First-principles data

HISS+SOC predicts that Sc2Nb2Fe2SiGe3 [Cm] has a calculated band gap of 0.00 eV. DFT-PBEsol gives the (001) surface of Pd3Ag8 [C2/m] (9.8 Å film) a calculated band gap of 0.00 eV. HSE03 gives Zr2TiS4Se2 [Cm] a calculated band gap of 0.89 eV. PBEsol+DMFT predicts that TiAg2Ga [P4/mmm] has a calculated band gap of 0.00 eV.